Q: What does LDA give for a neutral interstitial C atom in NpNi₂Si₂ (I4/mmm) (40-atom cell)?
A: The density of states within about 0.4 eV of the Fermi energy is 1.648 states/eV per atom and the net μ_spin per cell is 0.005 μ_B.

Q: What does HISS give for Ga-site Hg in Ti₆Ga₂N (P4/mmm) (1 in 8)?
A: The density of states within about 0.4 eV of the Fermi energy is 0.589 states/eV per atom.